2×1-reconstructed Ge(001), otherwise Cl-terminated, reaction PH3(g) → PH2* + H* (dissociative adsorption) at the two atoms of one dimer (bare Ge and bare Ge), 2.56 nm² cell by r2SCAN+rVV10 => R(P-Ge) in the transition-state geometry, new bond 2.34 Å, R(H-Ge) in the transition-state geometry, new bond 1.90 Å, transition-state interatomic distance of the P–H bond broken in the reaction 1.67 Å, lower bound on the imaginary mode frequency at the first-order saddle point 891 cm⁻¹